compound & space group & theory & result \\
\hline
Zr4TiZn & P4/mmm & r²SCAN & ΔE_f -0.06 eV atom⁻¹ \\
calcium zirconium oxide CaZr4O9 & C2/m & r²SCAN & volume 12.4 Å3/atom \\
manganese tin oxide Mn3SnO8 & R-3m & r2SCAN+U shifted to the HSE06 gap & ordinary refractive index at 589 nm 2.41; real part of the refractive index for E ∥ c at 589 nm 2.31 \\
cubic Laves phase LaAl2 & Fd-3m & r²SCAN & plasma frequency 3.84 eV; root mean square (RMS) electron velocity on the Fermi surface 4.54 ×10⁵ m/s; ρλ 16.0 ×10⁻¹⁶ Ω m² \\
Rb2TeCl4F2 & C2/m & HSE & calculated smallest direct band-gap energy E_g,dir 3.91 eV; calculated band gap with SOC 3.45 eV; calculated lowest direct energy gap with spin–orbit effects 3.73 eV \\
ZrHg3 intermetallic & Pm-3m & r²SCAN & ΔE_f -0.12 eV atom⁻¹ \\
Hf4Ir7Ga6 intermetallic & Im-3m & r²SCAN & ε_2^inter(0.5 eV) 37; ε_2^inter(0.75 eV) 23; ε_2^inter(1 eV) 23; ε_2^inter(1.25 eV) 17; ε_2^inter(1.5 eV) 15; ε_2^inter(2 eV) 23 \\
Sr2GaTaO6 (strontium gallium tantalate) & I4/m & r²SCAN & m_h (∥ ab) 2.7 m_0; hole effective mass along c 1.1 m_0 \\